When tetragonal Na2SrAgH5 (space group I4/mcm, no. 140) is calculated with r²SCAN, the mass density is 3.41 g/cc, the formation energy with respect to competing phases is 17 meV atom⁻¹ and the cohesive energy E_c is 2.39 eV/atom.

When dimethyl(methylthio)borane at 150 °C is calculated with PBE-D3, the E_TS(oxide) is 0.24 eV, the oxide-surface reaction energy is -0.36 eV, the log₁₀ of the selectivity S for oxide is -0.09 and the log10 hole-coating exposure (Pa·s) is 5.51.